Within PBEsol+D3, an Ag(Si) center (site 1 of 2) in 4H-SiC (doped with 2.78% silver) (remark: doubtful) is found to have a cell spin magnetic moment of 1.025 μ_B.
Se substituting for Al in Sr2AlNbO6 [Fm-3m] (1 in 4) was studied in r2SCAN meta-GGA (remark: doubtful), where its cell spin magnetic moment equals 0.333 μ_B and its highest spin moment of any atom equals 0.086 μ_B.
Within r2SCAN meta-GGA, an Ir(Pb) center in tetragonal PbTiO3 [P4mm] (1 of 8 replaced) is found to have a cell spin magnetic moment of 1 μ_B.
A H(i)⁰ center in In3Al2NP4 [Cm] (periodic cell with 30 atoms) was studied in BLYP+D3 (remark: doubtful: the moment doesn't fit the electron count, so bands are partly filled on this k-mesh), where its cell spin magnetic moment equals 0.766 μ_B and its highest spin moment of any atom equals 0.197 μ_B.
A Cd(V) center in scheelite-type ScVO4 [I41/a] (1 of 4 replaced) was studied in MS-B86bl, where its cell spin magnetic moment equals 1 μ_B and its highest spin moment of any atom equals 0.614 μ_B.
Within TM, a V(C)⁰ center (site 4 of 6) in HfTi3Si2C6 [P3m1] (periodic cell with 48 atoms) (remark: doubtful) is found to have a cell spin magnetic moment of 0.406 μ_B and a highest spin moment of any atom of 0.123 μ_B.
A Fe(In) center (site 1 of 2) in bixbyite In2O3 (1 of 16 replaced) was studied in r²SCAN+rVV10, where its cell spin magnetic moment equals 5 μ_B and its highest spin moment of any atom equals 4.109 μ_B.
Within DFT (PBEsol), a Cr(Ga) center in rhombohedral perovskite LaGaO3 (1 of 8 replaced) is found to have a cell spin magnetic moment of 3 μ_B and a highest spin moment of any atom of 2.407 μ_B.
A H(i)⁰ center in monoclinic Ba2CoSi2O7 (periodic cell with 24 atoms) was studied in rev-vdW-DF2, where its cell spin magnetic moment equals 5 μ_B and its highest spin moment of any atom equals 2.481 μ_B.
A Sn(Bi) center (site 2 of 2) in LaScBi2O6 [R3] (1 of 6 replaced) was studied in DFT (PBEsol), where its cell spin magnetic moment equals 1 μ_B and its highest spin moment of any atom equals 0.161 μ_B.
Within DFT (PBEsol), an Ag(Mg) center in zincblende MgSe (1 of 27 replaced) is found to have a cell spin magnetic moment of 1 μ_B and a highest spin moment of any atom of 0.171 μ_B.
A Hg(In) center (site 2 of 3) in In3Al5P6As2 [Pm] (1 of 6 replaced) was studied in HSE06 hybrid DFT (remark: doubtful), where its cell spin magnetic moment equals 0.000 μ_B and its highest spin moment of any atom equals 0.000 μ_B.
Within r²SCAN+rVV10, Co substituting for Li in LiCaGaN2 [P21/c] (25% Co) is found to have a cell spin magnetic moment of 2 μ_B and a highest spin moment of any atom of 1.750 μ_B.
A Cd(In) center in hexagonal GdInO3 (1 of 6 replaced) was studied in r2SCAN meta-GGA, where its cell spin magnetic moment equals 41 μ_B and its highest spin moment of any atom equals 6.749 μ_B.
Mn substituting for Sb in SnSb2Te4 [R-3m] (1 in 8) was studied in DFT-LDA (remark: doubtful: the moment doesn't fit the electron count, so bands are partly filled on this k-mesh), where its cell spin magnetic moment equals 4.64 μ_B and its highest spin moment of any atom equals 4.029 μ_B.
Within HSE06 hybrid DFT, a Sn(Sb) center (site 4 of 4) in Ga5Al2Sb7 [I-4m2] (doped with 7.14% tin) (remark: doubtful) is found to have a cell spin magnetic moment of 0.000 μ_B and a highest spin moment of any atom of 0.000 μ_B.
A F(i)⁰ center in MgNi2O4 [Cmcm] (periodic cell with 42 atoms) was studied in HSE06 hybrid DFT, where its cell spin magnetic moment equals 13 μ_B and its highest spin moment of any atom equals 1.263 μ_B.
A Sb(S) center in zincblende BeS [F-43m] (1 of 27 replaced) was studied in DFT (PBEsol) (remark: doubtful: the moment doesn't fit the electron count, so bands are partly filled on this k-mesh), where its cell spin magnetic moment equals 0.778 μ_B and its highest spin moment of any atom equals 0.148 μ_B.
A S(Cl) center in Sr2CN2ClBr [Cm] (1 of 6 replaced) was studied in WC, where its cell spin magnetic moment equals 1 μ_B and its highest spin moment of any atom equals 0.795 μ_B.
A V(Se)⁰ center (next to 1 Mn) in CsGdMnSe3 [Cmcm] (periodic cell with 36 atoms) was studied in DFT (PBEsol) (remark: not the ground state), where its cell spin magnetic moment equals 70 μ_B and its highest spin moment of any atom equals 6.990 μ_B.
A Sc(Ti) center in ZrTiSnS6 [P3m1] (1 of 4 replaced) was studied in r²SCAN+D3(BJ) (remark: doubtful), where its cell spin magnetic moment equals 1 μ_B.
A Zn(Al) center (4-fold site) in CaAl2SiO6 [Cc] (1 of 8 replaced) was studied in DFT (PBEsol), where its cell spin magnetic moment equals 1 μ_B and its highest spin moment of any atom equals 0.326 μ_B.
Within r2SCAN meta-GGA, a Co(Os) center (site 1 of 2) in OsSi2 [Cmce] (1 of 16 replaced) is found to have a cell spin magnetic moment of 1 μ_B and a highest spin moment of any atom of 0.617 μ_B.
Within PBEsol+SOC, a rhenium substitutional on tin in orthorhombic Sr$_2$SnO$_4$ (distrontium stannate) [Cmce, orthorhombic] (1 in every 4 substituted) (remark: doubtful: the moment doesn't fit the electron count, so bands are partly filled on this k-mesh) is found to have a cell spin magnetic moment of 2.887 μ_B, a highest spin moment of any atom of 2.103 μ_B and a largest absolute orbital contribution to an atom's magnetic moment of 0.101 μ_B.
An In(i)⁰ center in InYAl2N4 [P3m1] (+3% biaxial strain in the (0001) plane of the ordered structure, 32-atom supercell) was studied in r2SCAN meta-GGA (remark: doubtful: the moment doesn't fit the electron count, so bands are partly filled on this k-mesh), where its cell spin magnetic moment equals 0.778 μ_B and its highest spin moment of any atom equals 0.084 μ_B.
A Bi(Mn)⁰ center in Mn2BiTe [P-6m2] (periodic cell with 32 atoms) was studied in HSE12, where its cell spin magnetic moment equals 62.5 μ_B and its highest spin moment of any atom equals 4.452 μ_B.
A Mn(i)⁰ center in Mn2Cl2BrI [Cm] (periodic cell with 24 atoms) was studied in vdW-DF-cx (remark: doubtful: the moment doesn't fit the electron count, so bands are partly filled on this k-mesh), where its cell spin magnetic moment equals 4.213 μ_B and its highest spin moment of any atom equals 4.383 μ_B.
Within r2SCAN meta-GGA, a V(Cd)⁰ center (site 2 of 2) in Mg3Cd2HgS6 [Cm] (periodic cell with 36 atoms) is found to have a cell spin magnetic moment of 2 μ_B and a highest spin moment of any atom of 0.302 μ_B.
Within rev-vdW-DF2, a S(W)⁰ center in WSnS4 [P-3m1] (periodic cell with 48 atoms) (remark: doubtful: the moment doesn't fit the electron count, so bands are partly filled on this k-mesh) is found to have a cell spin magnetic moment of 0.871 μ_B and a highest spin moment of any atom of 0.128 μ_B.
Within GAM, Nb8FeCo7Si8 [P-4m2] (far pair) (remark: doubtful: the moment doesn't fit the electron count, so bands are partly filled on this k-mesh) is found to have a cell spin magnetic moment of 1.343 μ_B and a highest spin moment of any atom of 0.725 μ_B.
Within r²SCAN+rVV10, a K(Cs) center (8-fold site) in Cs3MnH5 [I4/mcm] (1 of 12 replaced) is found to have a cell spin magnetic moment of 20 μ_B and a highest spin moment of any atom of 3.688 μ_B.
A Hf(Li) center (site 2 of 2) in Föppl-structure LiO (1 of 16 replaced) was studied in WC, where its cell spin magnetic moment equals 3 μ_B and its highest spin moment of any atom equals 0.408 μ_B.